Calculations on Zr4TiC5 in I4/mmm with EV93 yield a calculated band-gap energy of 0.00 eV.
Calculations on neutral Ba(Tl) (site 2 of 2) in barium strontium thallium iodide (BaSrTl₂I₆) in R3, #146 (30-atom supercell) with MVS yield a total magnetization of the cell of 1.003 μB and a max. atomic spin moment ms of 0.206 μB.
With r²SCAN, we obtain for neutral V(Ba) in barium ruthenium hydride (Ba₂RuH₆) in Fm3̄m, #225 (supercell size: 36 atoms, reference: pure elements) an energy of formation of 5.98 eV.
With HSE06, we obtain for a (010) surface slab of LaCo₂Zn₅ intermetallic (~7 Å thick, indexed on the ordered crystal's axes, outermost Zn replaced by Cd) an electronic density of states near the Fermi level (within about 0.2 eV) of 0.451 states/eV per atom.
Calculations on the (110) face of Sc₅Au₄In intermetallic in P4/mmm, #123 (d_slab = 9.5 Å) with HSE06 yield a WF of 3.84 eV.
Calculations on the (110) face of Hf₄MoPd intermetallic in P4/mmm, #123 (d_slab = 11.7 Å) with optB88-vdW yield an electronic density of states near the Fermi level (within about 0.2 eV) of 1.197 states/eV per atom.
With HSE06, we obtain for Al2AsBi in I-42d an enthalpy of formation of -0.30 eV/atom.
With PBEsol, we obtain for Mg3Ru2PtSn3 in P-62m a C44 of 45.93 GPa, a ν (Hill average) of 0.308, a polycrystalline longitudinal elastic wave velocity vl of 4.639 km s⁻¹, an aggregate shear-wave velocity VS of 2.445 km s⁻¹ and a Debye temperature derived from elastic moduli of 313.6 K.